First-principles data

We ran r²SCAN on RuCo3 (space group #123) (cell parameters taken from FeCo3) and found that its near-Fermi-level density of states (DOS, window half-width ≈ 0.2 eV) is 0.917 states/eV per atom, its spin polarisation of the electronic states near the Fermi level is -42.86 % and its largest local magnetic moment (spin contribution) is 2.128 Bohr magnetons.
When Cr2P (space group Pnma) is calculated with PET-OMat-S (machine-learned potential), the E_form is -0.40 eV/atom.